Relaxed structures from a DFT study of the reaction PH2C(CH3)3(g) → PH2* + C(CH3)3* (dissociative adsorption) at the two atoms of one dimer (bare Si and bare Si) on otherwise H-covered Si(001)-2×1

They can include metastable forms and reference structures, such as a clean host or a free molecule. Learned potentials proposed many of the starting structures, and made any amorphous part.

A slab (C4H57PSi112), relaxed in r2SCAN+rVV10 with the first 64 atoms held:
174
Lattice="15.3748 0 0 0 15.3748 0 0 0 27.5" pbc="T T F"
H 1.922 0.789 6
H 5.766 0.789 6
H 9.609 0.789 6
H 13.453 0.789 6
H 1.922 3.055 6
H 5.766 3.055 6
H 9.609 3.055 6
H 13.453 3.055 6
H 1.922 4.633 6
H 5.766 4.633 6
H 9.609 4.633 6
H 13.453 4.633 6
H 1.922 6.899 6
H 5.766 6.899 6
H 9.609 6.899 6
H 13.453 6.899 6
H 1.922 8.476 6
H 5.766 8.476 6
H 9.609 8.476 6
H 13.453 8.476 6
H 1.922 10.742 6
H 5.766 10.742 6
H 9.609 10.742 6
H 13.453 10.742 6
H 1.922 12.32 6
H 5.766 12.32 6
H 9.609 12.32 6
H 13.453 12.32 6
H 1.922 14.586 6
H 5.766 14.586 6
H 9.609 14.586 6
H 13.453 14.586 6
Si 1.922 1.922 6.968
Si 5.766 1.922 6.968
Si 9.609 1.922 6.968
Si 13.453 1.922 6.968
Si 1.922 5.766 6.968
Si 5.766 5.766 6.968
Si 9.609 5.766 6.968
Si 13.453 5.766 6.968
Si 1.922 9.609 6.968
Si 5.766 9.609 6.968
Si 9.609 9.609 6.968
Si 13.453 9.609 6.968
Si 1.922 13.453 6.968
Si 5.766 13.453 6.968
Si 9.609 13.453 6.968
Si 13.453 13.453 6.968
Si 0 1.922 8.327
Si 3.844 1.922 8.327
Si 7.687 1.922 8.327
Si 11.531 1.922 8.327
Si 0 5.766 8.327
Si 3.844 5.766 8.327
Si 7.687 5.766 8.327
Si 11.531 5.766 8.327
Si 0 9.609 8.327
Si 3.844 9.609 8.327
Si 7.687 9.609 8.327
Si 11.531 9.609 8.327
Si 0 13.453 8.327
Si 3.844 13.453 8.327
Si 7.687 13.453 8.327
Si 11.531 13.453 8.327
Si 3.879 0 9.686
Si 7.657 0 9.685
Si 11.565 0 9.683
Si 15.344 0 9.683
Si 3.878 3.844 9.686
Si 7.653 3.843 9.683
Si 11.562 3.842 9.681
Si 15.338 3.843 9.683
Si 3.878 7.687 9.686
Si 7.659 7.687 9.686
Si 11.563 7.687 9.685
Si 15.339 7.687 9.683
Si 3.878 11.53 9.686
Si 7.653 11.532 9.683
Si 11.562 11.533 9.681
Si 15.338 11.532 9.683
Si 1.924 0 10.959
Si 9.611 0 10.96
Si 1.921 3.842 10.954
Si 9.607 3.841 10.953
Si 1.92 7.687 10.956
Si 9.609 7.687 10.965
Si 1.921 11.532 10.954
Si 9.607 11.533 10.953
Si 5.769 0 11.13
Si 13.455 0 11.122
Si 5.768 3.846 11.132
Si 13.448 3.845 11.122
Si 5.77 7.687 11.128
Si 13.454 7.687 11.125
Si 5.768 11.528 11.132
Si 13.448 11.53 11.122
Si 1.923 1.923 12.274
Si 9.616 1.923 12.273
Si 1.914 5.763 12.27
Si 9.637 5.758 12.273
Si 1.914 9.611 12.27
Si 9.637 9.616 12.273
Si 1.923 13.452 12.274
Si 9.616 13.451 12.273
Si 5.77 1.924 12.534
Si 13.453 1.922 12.52
Si 5.768 5.772 12.539
Si 13.427 5.762 12.522
Si 5.769 9.602 12.539
Si 13.427 9.612 12.522
Si 5.77 13.451 12.534
Si 13.453 13.453 12.52
Si 0.087 5.758 13.748
Si 0.087 9.616 13.748
Si 0.107 1.922 13.764
Si 3.735 1.923 13.77
Si 7.806 1.922 13.771
Si 11.429 1.928 13.766
Si 7.816 5.746 13.768
Si 3.726 5.765 13.768
Si 11.418 5.842 13.79
Si 11.418 9.533 13.789
Si 3.726 9.609 13.768
Si 7.816 9.628 13.768
Si 11.429 13.447 13.766
Si 0.107 13.453 13.764
Si 3.736 13.452 13.77
Si 7.806 13.452 13.771
Si 8.663 7.687 14.811
Si 0.715 0 14.983
Si 3.123 0 14.987
Si 8.419 0 14.988
Si 10.827 0 14.981
Si 0.707 3.848 14.981
Si 3.116 3.845 14.987
Si 8.449 3.836 14.988
Si 10.857 3.873 14.967
Si 0.67 7.687 14.957
Si 3.064 7.687 14.96
Si 0.707 11.527 14.981
Si 3.116 11.53 14.987
Si 8.449 11.538 14.988
Si 10.857 11.502 14.967
Si 11.04 7.688 15.245
H 0.181 -0.001 16.379
H 3.657 0 16.383
H 7.884 -0.001 16.383
H 11.358 0 16.377
H 0.175 3.848 16.377
H 7.912 3.842 16.386
H 11.367 3.849 16.373
H 3.652 3.851 16.383
H 5.71 6.384 16.371
H 0.154 7.687 16.358
H 3.524 7.688 16.377
H 5.712 8.993 16.375
H 0.175 11.526 16.376
H 3.652 11.524 16.383
H 7.912 11.532 16.386
H 11.367 11.525 16.373
P 8.24 7.686 17.056
C 5.859 6.416 17.453
C 5.86 8.956 17.458
H 8.927 6.597 17.626
H 8.925 8.777 17.625
H 6.404 5.517 17.75
H 6.406 9.854 17.758
H 4.874 6.385 17.923
C 6.594 7.685 17.891
H 4.875 8.986 17.927
C 6.817 7.683 19.404
H 7.36 6.794 19.731
H 7.367 8.567 19.733
H 5.846 7.686 19.907

A slab (C4H57PSi112), relaxed in r2SCAN+rVV10 with the first 64 atoms held:
174
Lattice="15.3748 0 0 0 15.3748 0 0 0 27.5" pbc="T T F"
H 1.922 0.789 6
H 5.766 0.789 6
H 9.609 0.789 6
H 13.453 0.789 6
H 1.922 3.055 6
H 5.766 3.055 6
H 9.609 3.055 6
H 13.453 3.055 6
H 1.922 4.633 6
H 5.766 4.633 6
H 9.609 4.633 6
H 13.453 4.633 6
H 1.922 6.899 6
H 5.766 6.899 6
H 9.609 6.899 6
H 13.453 6.899 6
H 1.922 8.476 6
H 5.766 8.476 6
H 9.609 8.476 6
H 13.453 8.476 6
H 1.922 10.742 6
H 5.766 10.742 6
H 9.609 10.742 6
H 13.453 10.742 6
H 1.922 12.32 6
H 5.766 12.32 6
H 9.609 12.32 6
H 13.453 12.32 6
H 1.922 14.586 6
H 5.766 14.586 6
H 9.609 14.586 6
H 13.453 14.586 6
Si 1.922 1.922 6.968
Si 5.766 1.922 6.968
Si 9.609 1.922 6.968
Si 13.453 1.922 6.968
Si 1.922 5.766 6.968
Si 5.766 5.766 6.968
Si 9.609 5.766 6.968
Si 13.453 5.766 6.968
Si 1.922 9.609 6.968
Si 5.766 9.609 6.968
Si 9.609 9.609 6.968
Si 13.453 9.609 6.968
Si 1.922 13.453 6.968
Si 5.766 13.453 6.968
Si 9.609 13.453 6.968
Si 13.453 13.453 6.968
Si 0 1.922 8.327
Si 3.844 1.922 8.327
Si 7.687 1.922 8.327
Si 11.531 1.922 8.327
Si 0 5.766 8.327
Si 3.844 5.766 8.327
Si 7.687 5.766 8.327
Si 11.531 5.766 8.327
Si 0 9.609 8.327
Si 3.844 9.609 8.327
Si 7.687 9.609 8.327
Si 11.531 9.609 8.327
Si 0 13.453 8.327
Si 3.844 13.453 8.327
Si 7.687 13.453 8.327
Si 11.531 13.453 8.327
Si 3.874 0 9.683
Si 7.648 0 9.678
Si 11.564 0 9.681
Si 15.344 0 9.681
Si 3.874 3.843 9.682
Si 7.656 3.844 9.681
Si 11.565 3.844 9.685
Si 15.338 3.846 9.686
Si 3.876 7.687 9.684
Si 7.659 7.689 9.686
Si 11.567 7.687 9.686
Si 15.339 7.688 9.688
Si 3.875 11.532 9.682
Si 7.661 11.529 9.685
Si 11.568 11.53 9.685
Si 15.339 11.528 9.688
Si 9.602 0 10.944
Si 1.921 0 10.959
Si 1.919 3.844 10.957
Si 9.609 3.847 10.957
Si 1.921 7.688 10.961
Si 9.615 7.689 10.963
Si 1.921 11.53 10.958
Si 9.618 11.524 10.962
Si 5.763 0.001 11.123
Si 13.456 -0.001 11.119
Si 5.765 3.839 11.117
Si 13.45 3.853 11.134
Si 5.767 7.686 11.122
Si 13.452 7.689 11.138
Si 5.767 11.536 11.117
Si 13.451 11.521 11.138
Si 1.92 1.923 12.274
Si 9.6 1.918 12.259
Si 1.919 5.764 12.276
Si 9.609 5.768 12.277
Si 1.924 9.61 12.278
Si 9.634 9.605 12.29
Si 1.921 13.453 12.273
Si 9.601 13.457 12.259
Si 5.764 1.922 12.525
Si 13.456 1.92 12.519
Si 5.767 5.757 12.514
Si 13.441 5.775 12.549
Si 5.772 9.616 12.512
Si 5.764 13.455 12.522
Si 13.455 13.453 12.521
Si 13.443 9.601 12.559
Si 11.418 1.909 13.738
Si 7.801 9.615 13.745
Si 11.415 13.461 13.741
Si 0.108 1.923 13.769
Si 3.733 1.922 13.767
Si 7.795 1.923 13.763
Si 0.11 5.769 13.778
Si 3.744 5.756 13.755
Si 7.79 5.766 13.757
Si 11.401 5.786 13.792
Si 0.115 9.606 13.781
Si 3.75 9.617 13.759
Si 11.418 9.583 13.832
Si 0.109 13.452 13.768
Si 3.735 13.454 13.765
Si 7.794 13.456 13.759
Si 0.718 0 14.986
Si 3.126 0 14.986
Si 8.405 0.001 14.981
Si 10.812 -0.001 14.973
Si 0.719 3.844 14.991
Si 3.128 3.844 14.987
Si 8.408 3.845 14.981
Si 10.818 3.822 14.958
Si 0.77 7.685 14.983
Si 3.161 7.685 14.962
Si 8.347 7.694 14.986
Si 0.725 11.534 14.991
Si 3.133 11.532 14.986
Si 8.398 11.534 14.978
Si 10.805 11.559 14.975
Si 10.764 7.67 15.09
H 13.483 7.771 16.184
H 11.375 3.758 16.341
H 0.183 -0.001 16.381
H 3.662 0 16.379
H 7.872 -0.001 16.375
H 11.357 0.001 16.363
H 0.184 3.843 16.386
H 3.666 3.848 16.38
H 7.881 3.841 16.379
H 12.985 6.085 16.39
H 0.329 7.684 16.405
H 3.672 7.68 16.365
H 6.034 8.022 16.431
H 0.2 11.542 16.388
H 3.671 11.533 16.379
H 7.862 11.533 16.372
H 11.329 11.663 16.366
C 12.894 7.093 16.806
C 11.441 7.558 16.892
P 7.33 7.925 17.011
H 12.08 9.632 17.109
H 10.481 5.603 17.212
H 7.205 6.533 17.273
C 11.393 8.925 17.576
H 10.39 9.362 17.559
C 10.619 6.562 17.716
H 13.348 7.084 17.803
H 9.636 6.966 17.963
H 11.686 8.82 18.627
H 11.136 6.362 18.662

A slab (C4H57PSi112), relaxed in r2SCAN+rVV10 with the first 64 atoms held:
174
Lattice="15.3748 0 0 0 15.3748 0 0 0 27.5" pbc="T T F"
H 1.922 0.789 6
H 5.766 0.789 6
H 9.609 0.789 6
H 13.453 0.789 6
H 1.922 3.055 6
H 5.766 3.055 6
H 9.609 3.055 6
H 13.453 3.055 6
H 1.922 4.633 6
H 5.766 4.633 6
H 9.609 4.633 6
H 13.453 4.633 6
H 1.922 6.899 6
H 5.766 6.899 6
H 9.609 6.899 6
H 13.453 6.899 6
H 1.922 8.476 6
H 5.766 8.476 6
H 9.609 8.476 6
H 13.453 8.476 6
H 1.922 10.742 6
H 5.766 10.742 6
H 9.609 10.742 6
H 13.453 10.742 6
H 1.922 12.32 6
H 5.766 12.32 6
H 9.609 12.32 6
H 13.453 12.32 6
H 1.922 14.586 6
H 5.766 14.586 6
H 9.609 14.586 6
H 13.453 14.586 6
Si 1.922 1.922 6.968
Si 5.766 1.922 6.968
Si 9.609 1.922 6.968
Si 13.453 1.922 6.968
Si 1.922 5.766 6.968
Si 5.766 5.766 6.968
Si 9.609 5.766 6.968
Si 13.453 5.766 6.968
Si 1.922 9.609 6.968
Si 5.766 9.609 6.968
Si 9.609 9.609 6.968
Si 13.453 9.609 6.968
Si 1.922 13.453 6.968
Si 5.766 13.453 6.968
Si 9.609 13.453 6.968
Si 13.453 13.453 6.968
Si 0 1.922 8.327
Si 3.844 1.922 8.327
Si 7.687 1.922 8.327
Si 11.531 1.922 8.327
Si 0 5.766 8.327
Si 3.844 5.766 8.327
Si 7.687 5.766 8.327
Si 11.531 5.766 8.327
Si 0 9.609 8.327
Si 3.844 9.609 8.327
Si 7.687 9.609 8.327
Si 11.531 9.609 8.327
Si 0 13.453 8.327
Si 3.844 13.453 8.327
Si 7.687 13.453 8.327
Si 11.531 13.453 8.327
Si 3.879 0 9.686
Si 7.657 0 9.685
Si 11.565 0 9.683
Si 15.344 0 9.683
Si 3.878 3.844 9.686
Si 7.653 3.843 9.683
Si 11.562 3.842 9.681
Si 15.338 3.843 9.683
Si 3.878 7.687 9.686
Si 7.659 7.687 9.686
Si 11.563 7.687 9.685
Si 15.339 7.687 9.683
Si 3.878 11.53 9.686
Si 7.653 11.532 9.683
Si 11.562 11.533 9.681
Si 15.338 11.532 9.683
Si 1.924 0 10.959
Si 9.611 0 10.96
Si 1.92 3.842 10.954
Si 9.607 3.841 10.953
Si 1.92 7.687 10.956
Si 9.609 7.687 10.965
Si 1.921 11.532 10.954
Si 9.607 11.534 10.953
Si 5.769 0 11.13
Si 13.455 0 11.122
Si 5.768 3.846 11.132
Si 13.448 3.845 11.122
Si 5.77 7.687 11.128
Si 13.453 7.687 11.125
Si 5.768 11.528 11.132
Si 13.448 11.529 11.122
Si 1.923 1.923 12.274
Si 9.616 1.923 12.273
Si 1.914 5.763 12.269
Si 9.637 5.758 12.273
Si 1.914 9.611 12.27
Si 9.637 9.617 12.273
Si 1.923 13.452 12.274
Si 9.616 13.452 12.273
Si 5.77 1.924 12.534
Si 13.453 1.922 12.52
Si 5.768 5.772 12.538
Si 13.427 5.762 12.523
Si 5.769 9.602 12.538
Si 13.427 9.612 12.522
Si 5.77 13.451 12.534
Si 13.453 13.453 12.52
Si 0.087 5.758 13.747
Si 0.088 9.616 13.747
Si 0.107 1.922 13.764
Si 3.735 1.923 13.77
Si 7.806 1.922 13.771
Si 11.429 1.928 13.766
Si 7.815 5.746 13.768
Si 3.726 5.765 13.767
Si 11.418 5.842 13.79
Si 11.418 9.533 13.789
Si 3.726 9.609 13.768
Si 7.816 9.628 13.768
Si 11.429 13.447 13.766
Si 0.107 13.453 13.764
Si 3.736 13.452 13.77
Si 7.806 13.452 13.771
Si 8.663 7.687 14.811
Si 0.715 0 14.983
Si 3.123 0 14.987
Si 8.419 0 14.988
Si 10.827 0 14.981
Si 0.707 3.848 14.981
Si 3.116 3.845 14.986
Si 8.449 3.836 14.988
Si 10.857 3.873 14.967
Si 0.67 7.687 14.956
Si 3.064 7.687 14.96
Si 0.707 11.527 14.981
Si 3.116 11.53 14.987
Si 8.449 11.538 14.988
Si 10.857 11.502 14.967
Si 11.039 7.688 15.245
H 0.181 -0.001 16.379
H 3.656 0 16.383
H 7.884 -0.001 16.383
H 11.359 0 16.377
H 0.175 3.848 16.376
H 7.912 3.842 16.386
H 11.367 3.849 16.373
H 3.652 3.851 16.383
H 5.71 6.384 16.368
H 0.155 7.687 16.358
H 3.523 7.687 16.376
H 5.71 8.991 16.365
H 0.175 11.526 16.376
H 3.652 11.524 16.383
H 7.912 11.532 16.386
H 11.367 11.525 16.373
P 8.238 7.69 17.055
C 5.859 6.418 17.45
C 5.857 8.958 17.448
H 8.925 6.602 17.628
H 8.922 8.782 17.623
H 6.406 5.52 17.747
H 6.401 9.857 17.746
H 4.874 6.385 17.92
C 6.59 7.689 17.886
H 4.87 8.989 17.915
C 6.809 7.69 19.4
H 7.356 6.805 19.731
H 7.354 8.578 19.729
H 5.837 7.69 19.9

A slab (C4H57PSi112), relaxed in r2SCAN+rVV10 with the first 64 atoms held:
174
Lattice="15.3748 0 0 0 15.3748 0 0 0 27.5" pbc="T T F"
H 1.922 0.789 6
H 5.766 0.789 6
H 9.609 0.789 6
H 13.453 0.789 6
H 1.922 3.055 6
H 5.766 3.055 6
H 9.609 3.055 6
H 13.453 3.055 6
H 1.922 4.633 6
H 5.766 4.633 6
H 9.609 4.633 6
H 13.453 4.633 6
H 1.922 6.899 6
H 5.766 6.899 6
H 9.609 6.899 6
H 13.453 6.899 6
H 1.922 8.476 6
H 5.766 8.476 6
H 9.609 8.476 6
H 13.453 8.476 6
H 1.922 10.742 6
H 5.766 10.742 6
H 9.609 10.742 6
H 13.453 10.742 6
H 1.922 12.32 6
H 5.766 12.32 6
H 9.609 12.32 6
H 13.453 12.32 6
H 1.922 14.586 6
H 5.766 14.586 6
H 9.609 14.586 6
H 13.453 14.586 6
Si 1.922 1.922 6.968
Si 5.766 1.922 6.968
Si 9.609 1.922 6.968
Si 13.453 1.922 6.968
Si 1.922 5.766 6.968
Si 5.766 5.766 6.968
Si 9.609 5.766 6.968
Si 13.453 5.766 6.968
Si 1.922 9.609 6.968
Si 5.766 9.609 6.968
Si 9.609 9.609 6.968
Si 13.453 9.609 6.968
Si 1.922 13.453 6.968
Si 5.766 13.453 6.968
Si 9.609 13.453 6.968
Si 13.453 13.453 6.968
Si 0 1.922 8.327
Si 3.844 1.922 8.327
Si 7.687 1.922 8.327
Si 11.531 1.922 8.327
Si 0 5.766 8.327
Si 3.844 5.766 8.327
Si 7.687 5.766 8.327
Si 11.531 5.766 8.327
Si 0 9.609 8.327
Si 3.844 9.609 8.327
Si 7.687 9.609 8.327
Si 11.531 9.609 8.327
Si 0 13.453 8.327
Si 3.844 13.453 8.327
Si 7.687 13.453 8.327
Si 11.531 13.453 8.327
Si 3.877 0 9.685
Si 7.657 0 9.685
Si 11.564 0 9.685
Si 15.341 0 9.684
Si 3.874 3.843 9.684
Si 7.656 3.843 9.682
Si 11.567 3.842 9.683
Si 15.335 3.845 9.688
Si 3.874 7.687 9.682
Si 7.66 7.687 9.682
Si 11.57 7.687 9.683
Si 15.337 7.687 9.685
Si 3.875 11.531 9.684
Si 7.656 11.532 9.682
Si 11.568 11.533 9.682
Si 15.336 11.529 9.688
Si 1.922 -0.001 10.959
Si 9.611 0 10.962
Si 1.919 3.844 10.958
Si 9.612 3.839 10.951
Si 1.92 7.687 10.957
Si 9.615 7.687 10.953
Si 1.92 11.53 10.958
Si 9.612 11.536 10.95
Si 5.768 0 11.126
Si 13.453 0 11.128
Si 5.766 3.841 11.122
Si 13.447 3.854 11.137
Si 5.767 7.687 11.115
Si 13.454 7.687 11.134
Si 5.766 11.534 11.121
Si 13.448 11.521 11.137
Si 1.921 1.922 12.274
Si 9.614 1.924 12.275
Si 1.916 5.766 12.275
Si 9.65 5.76 12.261
Si 1.917 9.608 12.275
Si 9.653 9.614 12.258
Si 1.921 13.452 12.275
Si 9.614 13.451 12.275
Si 5.768 1.923 12.528
Si 13.449 1.924 12.528
Si 5.766 5.768 12.516
Si 13.424 5.774 12.549
Si 5.767 9.606 12.516
Si 13.425 9.601 12.547
Si 5.769 13.452 12.529
Si 13.45 13.451 12.528
Si 7.816 5.752 13.722
Si 7.819 9.623 13.718
Si 0.107 1.923 13.767
Si 3.736 1.921 13.766
Si 7.8 1.924 13.767
Si 11.422 1.933 13.774
Si 0.099 5.768 13.767
Si 3.737 5.764 13.762
Si 11.4 5.858 13.814
Si 11.402 9.518 13.811
Si 0.1 9.606 13.767
Si 3.738 9.61 13.762
Si 7.8 13.45 13.769
Si 11.423 13.443 13.774
Si 0.108 13.451 13.768
Si 3.737 13.453 13.767
Si 8.607 7.688 14.82
Si 0.717 0 14.985
Si 3.125 -0.001 14.986
Si 8.411 0 14.986
Si 10.819 0.001 14.985
Si 0.716 3.847 14.985
Si 3.125 3.843 14.983
Si 8.427 3.851 14.973
Si 10.836 3.878 14.974
Si 0.714 7.687 14.988
Si 3.122 7.686 14.977
Si 0.717 11.527 14.986
Si 3.126 11.529 14.984
Si 8.429 11.521 14.973
Si 10.839 11.497 14.973
Si 10.989 7.689 15.3
H 0.186 0 16.382
H 3.661 0 16.381
H 7.874 0.001 16.381
H 11.346 0.002 16.383
H 0.189 3.843 16.383
H 3.665 3.849 16.377
H 7.864 3.874 16.361
H 11.337 3.852 16.384
H 0.196 7.687 16.389
H 3.668 7.688 16.373
H 0.19 11.53 16.383
H 3.668 11.52 16.379
H 7.87 11.491 16.363
H 11.339 11.522 16.382
P 7.317 7.71 16.734
H 6.429 8.806 16.747
H 6.402 6.636 16.764
H 9.724 6.417 17.828
H 9.755 8.955 17.813
H 8.308 5.536 18.441
C 8.069 7.71 18.421
H 8.361 9.876 18.417
C 8.943 8.961 18.544
C 8.912 6.439 18.558
H 6.313 8.622 19.347
H 6.296 6.849 19.364
C 6.935 7.73 19.448
H 9.389 8.979 19.541
H 9.356 6.42 19.556
H 7.369 7.735 20.451
